First-principles data

SbAs (antimony arsenide) (R3m, No. 160), (11-20) surface, 6.1 Å thin film / r²SCAN+D4 / electron affinity (EA): 4.53 eV
C15 ZrV2 (Fd-3m), Ta substituting for Zr, 1 in 8 / PBEsol (remark: doubtful) / average DOS within approximately ±0.4 eV of the Fermi level: 1.605 states/eV per atom
Mn (elemental manganese) (Fm-3m, No. 225), (110) surface, 13.5 Å thin film / MEAM (force field) / surface energy per unit area: 1.52 J m⁻²
CoNiCu (I4mm, No. 107), (110) surface, 8.7 Å thin film / PBE / average DOS within approximately ±0.2 eV of the Fermi level: 0.977 states/eV per atom / spin polarization around the Fermi energy: -66.64 % / maximum local spin moment: 1.907 μ_B
Al3InGa2As6 (P1, No. 1) / r²SCAN / volume: 23.7 Å^3/atom
Bi2Sb2Se3Te3 (C2/m, No. 12), two-dimensional crystal, thickness 1 layer / PBE+D4 / electron affinity (EA): 4.52 eV
Ti2WMoSi4 (Pmm2, No. 25), Sb_Si (next to 2 Mo, 6 Si, 3 Ti and 1 W), 25% Sb doping / r²SCAN / average DOS within approximately ±0.4 eV of the Fermi level: 0.540 states/eV per atom
SnGe2O6 (C2, No. 5) / rigid-ion Morse (force field) / Debye temperature (elastic): 236.0 K